With DFT (PBEsol), we obtain for ScAgTe2 (space group P-3m1) a mean atomic volume of 25.1 Å^3/atom.
With WC, we obtain for Se_As in InGa4P3As2 (space group I-4m2) (1/6 substitution) (remark: doubtful: it includes the strain energy of another functional's geometry) a substitution energy E_sub of 0.32 eV.
With rVV10, we obtain for In_Mo (site 2 of 2) in TaMo3Se6Te2 (space group P-6m2) (dopant: In, 11.1%) an electronic density of states near the Fermi level (within about 0.4 eV) of 0.468 states/eV per atom.
Calculations on BaPdAg2Ga4 (space group R-3m) with DFT (PBEsol) yield a ΔH_f of -0.33 eV per atom.
Calculations on La2AgSi (space group P21/m) with HSE06 hybrid DFT yield an electronic density of states near the Fermi level (within about 0.4 eV) of 0.755 states/eV per atom.
Calculations on CaPb (space group P4/mmm) with r2SCAN meta-GGA (remark: doubtful) yield an average band velocity magnitude at E_F of 10.02 10⁵ m/s.
Calculations on K2AgAuZrS4 (space group C222) with r²SCAN50 yield a calculated E_gap of 4.88 eV.
Calculations on Si_In (site 1 of 2) in In4GaAl3Sb8 (space group R3m) (1/8 substitution) with GAM (remark: doubtful: it includes the strain energy of another functional's geometry) yield a substitution energy E_sub of 0.95 eV.
Calculations on CoRu8 (space group C2/m) with v2-sregTM yield an electronic density of states near the Fermi level (within about 0.4 eV) of 1.134 states/eV per atom.
With TM, we obtain for the (10-10) face of cadmium oxide (CdO) (space group P63/m) (19.7 Å thin film) a CBM depth below vacuum of 4.66 eV.
Calculations on Co_Pt in La2PtPd5 (space group Pbam) (1/4 substitution) with MACE-MPA-0 (machine-learned potential) yield a substitution energy E_sub of 1.98 eV.
With MEAM (force field), we obtain for TiPt7 (space group I4/mmm) a K_0 of 271 GPa.